DFT results

crystal, symmetry, theory, remark, formation energy per atom [eV atom⁻¹]
HfVAl₂N₂, Amm2, RPA@r2SCAN, doubtful: it includes the strain energy of another functional's geometry, -0.50